amorphous InGaZnO₄ cooled from the melt at 3 K/ps, O atom (bonded to 2 In, 1 Ga and 1 Zn; 2.93 Å from the defect) at interstitial H (charge -1; as a hydroxyl; nearest metals Zn at 2.3 Å, Zn at 2.5 Å, In at 2.6 Å, In at 2.6 Å and Ga at 3.0 Å) | LAK on r2SCAN geometries (remark: such values missed their lab check; a learned potential made the glass; it may ionize in a larger cell; metals trap two of the electrons, and in HSE06 such forms are almost never as stable as charge +1) | nuclear quadrupole coupling constant C_Q of ¹⁷O 1.08 MHz
amorphous oxide of In and Ga in the atomic ratio 3:1, O atom (bonded to 3 In and 1 Ga; 3.53 Å from the defect) at an O vacancy (charge 0; the missing O was bonded to 3 In and 1 Ga; nearest metals Ga at 1.6 Å, In at 1.9 Å, In at 2.4 Å, In at 2.5 Å and In at 3.7 Å) | r²SCAN (remark: such values missed their lab check; a learned potential made the glass) | nuclear quadrupole coupling constant C_Q of ¹⁷O 1.99 MHz | EFG asymmetry parameter η 0.82
a-InGaZnO (In:Ga:Zn = 10:1:1), O atom (neighbours Zn at 1.95 Å (which has 4 O), In at 2.13 Å (4 O), In at 2.17 Å (5 O), In at 2.29 Å (5 O); 2.46 Å from the defect) at an O vacancy holding one H (charge +1; as H on metal; the missing O was bonded to 3 In; nearest metals In at 1.8 Å, In at 2.2 Å, In at 2.3 Å, In at 3.2 Å and In at 3.6 Å) | r²SCAN (remark: such values missed their lab check; a learned potential made the glass) | nuclear quadrupole coupling constant C_Q of ¹⁷O 2.07 MHz | EFG asymmetry parameter η 0.11
amorphous In-Ga oxide (In:Ga = 1:1), O atom (neighbours In at 2.17 Å (which has 6 O), In at 2.18 Å (6 O), In at 2.20 Å (5 O), In at 2.24 Å (4 O); 3.14 Å from the defect) at an O vacancy holding one H (charge -1; as H on metal; the missing O was bonded to 4 In; nearest metals In at 2.1 Å, In at 2.3 Å, In at 2.3 Å, In at 2.6 Å and Ga at 3.1 Å) | HSE06 on r2SCAN geometries (remark: such values missed their lab check; a learned potential made the glass; it may ionize in a larger cell; metals trap two of the electrons, and in HSE06 such forms are almost never as stable as charge +1) | nuclear quadrupole coupling constant C_Q of ¹⁷O -1.66 MHz | EFG asymmetry parameter η 0.58
a-InGaZnO (In:Ga:Zn = 1:2:1), O atom (bonded to 2 Ga and 1 Zn at 1.80 to 1.94 Å), defect-free, melt-quenched sample 2 | LAK on r2SCAN geometries (remark: such values missed their lab check; a learned potential made the glass) | nuclear quadrupole coupling constant C_Q of ¹⁷O 4.78 MHz
a-InGaZnO (In:Ga:Zn = 5:1:6), O atom (bonded to 3 In and 1 Zn; 3.89 Å from the defect) at an O vacancy holding one H (charge -1; as H on metal; the missing O was bonded to 1 In and 3 Zn; nearest metals Zn at 1.6 Å, Zn at 1.8 Å, In at 2.0 Å, Zn at 2.2 Å and Zn at 3.1 Å) | r²SCAN (remark: such values missed their lab check; a learned potential made the glass; it may ionize in a larger cell; metals trap two of the electrons, and in HSE06 such forms are almost never as stable as charge +1) | nuclear quadrupole coupling constant C_Q of ¹⁷O -1.71 MHz | EFG asymmetry parameter η 0.35
a-InGaZnO (In:Ga:Zn = 2:1:3), O atom (bonded to 2 In and 1 Ga; 2.61 Å from the defect) at interstitial H (charge -1; as H on metal; nearest metals Ga at 1.6 Å, Ga at 2.0 Å, Zn at 2.6 Å, Zn at 3.1 Å and In at 3.3 Å) | HSE06 on r2SCAN geometries (remark: such values missed their lab check; a learned potential made the glass; usually not the lowest form at this charge) | nuclear quadrupole coupling constant C_Q of ¹⁷O 5.02 MHz
amorphous Ga-Zn oxide (Ga:Zn = 5:1), O atom (bonded to 2 Ga and 1 Zn at 1.84 to 2.08 Å), defect-free, quenched sample 2 | r²SCAN (remark: such values missed their lab check; a learned potential made the glass) | nuclear quadrupole coupling constant C_Q of ¹⁷O 3.47 MHz | EFG asymmetry parameter η 0.83